{"formula": "Ti2NbC3", "sg": "Pnma", "xc": "r2SCAN", "mean Ti Bader volume [Å³]": 7.9, "mean Nb Bader volume [Å³]": 10.5, "mean C Bader volume [Å³]": 12.3}
{"formula": "sarcopside Fe3(PO4)2", "xc": "r2SCAN+U", "mean Fe Bader volume [Å³]": 10.4, "mean P Bader volume [Å³]": 2.8, "mean O Bader volume [Å³]": 14.4}
{"formula": "CaTiPd2", "sg": "P4/mmm", "xc": "r2SCAN", "mean Ca Bader volume [Å³]": 13.9, "mean Ti Bader volume [Å³]": 10.2, "mean Pd Bader volume [Å³]": 25.2}
{"formula": "La2RhPd4Sb3", "sg": "P-4m2", "xc": "r2SCAN", "mean La Bader volume [Å³]": 22.5, "mean Rh Bader volume [Å³]": 20.3, "mean Pd Bader volume [Å³]": 20.4, "mean Sb Bader volume [Å³]": 23.4}
{"formula": "GaMoO4F", "sg": "P4/nmm, #129", "xc": "r2SCAN", "mean Ga Bader volume [Å³]": 6.8, "mean Mo Bader volume [Å³]": 10.6, "mean O Bader volume [Å³]": 14.8, "mean F Bader volume [Å³]": 14.7}
{"formula": "HfPdAu", "sg": "I4mm", "xc": "r2SCAN", "mean Hf Bader volume [Å³]": 12.8, "mean Pd Bader volume [Å³]": 18.6, "mean Au Bader volume [Å³]": 21.2}
{"formula": "Sc4Ni2CuGa", "sg": "R-3m", "xc": "r2SCAN", "mean Sc Bader volume [Å³]": 11.3, "mean Ni Bader volume [Å³]": 21.9, "mean Cu Bader volume [Å³]": 21.3, "mean Ga Bader volume [Å³]": 23.3}
{"formula": "Li3CmSe3", "sg": "R-3, #148", "xc": "r2SCAN", "mean Li Bader volume [Å³]": 3.9, "average QTAIM atomic volume of Cm [Å³]": 20.6, "mean Se Bader volume [Å³]": 42.3}
{"formula": "UPdCu4", "sg": "F-43m", "xc": "r2SCAN", "mean U Bader volume [Å³]": 19.0, "mean Pd Bader volume [Å³]": 18.4, "mean Cu Bader volume [Å³]": 12.6}
{"formula": "RaCrS3", "sg": "P63/mmc", "xc": "r2SCAN", "mean Ra Bader volume [Å³]": 29.2, "mean Cr Bader volume [Å³]": 9.0, "mean S Bader volume [Å³]": 25.7}
{"formula": "Li4Bi2O5", "sg": "P-1, #2", "xc": "r2SCAN", "mean Li Bader volume [Å³]": 3.1, "mean Bi Bader volume [Å³]": 21.5, "mean O Bader volume [Å³]": 17.3}
{"formula": "La3PdIn5", "sg": "P-62m, #189", "xc": "r2SCAN", "mean La Bader volume [Å³]": 24.9, "mean Pd Bader volume [Å³]": 24.7, "mean In Bader volume [Å³]": 28.8}
{"formula": "In3Sn", "sg": "C2/m, #12", "xc": "r2SCAN", "mean In Bader volume [Å³]": 26.0, "mean Sn Bader volume [Å³]": 28.4}
{"formula": "Rb6Sn2S7", "sg": "P212121, #19", "xc": "r2SCAN+rVV10", "mean Rb Bader volume [Å³]": 29.2, "mean Sn Bader volume [Å³]": 18.4, "mean S Bader volume [Å³]": 38.5}
{"formula": "Y2RhGa2", "sg": "C2/m, #12", "xc": "r2SCAN", "mean Y Bader volume [Å³]": 16.9, "mean Rh Bader volume [Å³]": 24.7, "mean Ga Bader volume [Å³]": 23.6}
{"formula": "LaY2", "sg": "C2/m, #12", "xc": "r2SCAN", "mean La Bader volume [Å³]": 37.7, "mean Y Bader volume [Å³]": 33.3}
{"formula": "Pd3Pt3Ge2", "sg": "Pmmm", "xc": "r2SCAN", "mean Pd Bader volume [Å³]": 14.5, "mean Pt Bader volume [Å³]": 17.0, "mean Ge Bader volume [Å³]": 12.6}
{"formula": "BaCa2Ga2", "sg": "I4/mmm, #139", "xc": "r2SCAN", "mean Ba Bader volume [Å³]": 33.9, "mean Ca Bader volume [Å³]": 18.6, "mean Ga Bader volume [Å³]": 46.3}
{"formula": "Zr3Ni5", "sg": "P4/mmm", "xc": "r2SCAN", "mean Zr Bader volume [Å³]": 13.5, "mean Ni Bader volume [Å³]": 15.6}
{"formula": "CaPtZnGe2", "sg": "I-4m2", "xc": "r2SCAN", "mean Ca Bader volume [Å³]": 13.8, "mean Pt Bader volume [Å³]": 24.2, "mean Zn Bader volume [Å³]": 14.2, "mean Ge Bader volume [Å³]": 20.3}
{"formula": "Cr3TeO8", "sg": "P63mc, #186", "xc": "r2SCAN+U", "mean Cr Bader volume [Å³]": 7.5, "mean Te Bader volume [Å³]": 8.8, "mean O Bader volume [Å³]": 13.0}
{"formula": "Pd15AgBi4", "sg": "P4/mmm, #123", "xc": "r2SCAN", "mean Pd Bader volume [Å³]": 16.5, "mean Ag Bader volume [Å³]": 15.5, "mean Bi Bader volume [Å³]": 18.6}
{"formula": "La4Bi2O", "sg": "I4/mmm", "xc": "r2SCAN+rVV10", "mean La Bader volume [Å³]": 26.0, "mean Bi Bader volume [Å³]": 45.1, "mean O Bader volume [Å³]": 13.5}
{"formula": "LaNiRhIn2", "sg": "P4/nmm, #129", "xc": "r2SCAN", "mean La Bader volume [Å³]": 22.9, "mean Ni Bader volume [Å³]": 18.6, "mean Rh Bader volume [Å³]": 21.6, "mean In Bader volume [Å³]": 21.3}
{"formula": "Gd3ReO8", "sg": "P21/c, #14", "xc": "r2SCAN", "mean Gd Bader volume [Å³]": 14.0, "mean Re Bader volume [Å³]": 8.5, "mean O Bader volume [Å³]": 12.5}
{"formula": "Na2Mg(PO4)F", "sg": "Pbcn, #60", "xc": "r2SCAN", "mean Na Bader volume [Å³]": 8.3, "mean Mg Bader volume [Å³]": 4.6, "mean P Bader volume [Å³]": 2.8, "mean O Bader volume [Å³]": 16.6, "mean F Bader volume [Å³]": 13.0}
{"formula": "Cs3AuGe4", "sg": "Pmmn, #59", "xc": "r2SCAN", "mean Cs Bader volume [Å³]": 41.8, "mean Au Bader volume [Å³]": 30.9, "mean Ge Bader volume [Å³]": 34.0}
{"formula": "AlPaTiO6", "sg": "P-31c, #163", "xc": "r2SCAN", "mean Al Bader volume [Å³]": 3.1, "mean Pa Bader volume [Å³]": 15.6, "mean Ti Bader volume [Å³]": 6.7, "mean O Bader volume [Å³]": 12.8}
{"formula": "Hf5ZrIn6", "sg": "Immm, #71", "xc": "r2SCAN", "mean Hf Bader volume [Å³]": 18.6, "mean Zr Bader volume [Å³]": 17.9, "mean In Bader volume [Å³]": 24.4}
{"formula": "K2NiF4-type Rb2ZnF4", "xc": "r2SCAN", "mean Rb Bader volume [Å³]": 24.6, "mean Zn Bader volume [Å³]": 8.5, "mean F Bader volume [Å³]": 14.6}
{"formula": "HfVIrAl", "sg": "F-43m, #216", "xc": "r2SCAN", "mean Hf Bader volume [Å³]": 13.1, "mean V Bader volume [Å³]": 12.7, "mean Ir Bader volume [Å³]": 29.2, "mean Al Bader volume [Å³]": 8.4}
{"formula": "Sc2Ni3Zn4", "sg": "Fmmm, #69", "xc": "r2SCAN", "mean Sc Bader volume [Å³]": 11.1, "mean Ni Bader volume [Å³]": 13.9, "mean Zn Bader volume [Å³]": 16.2}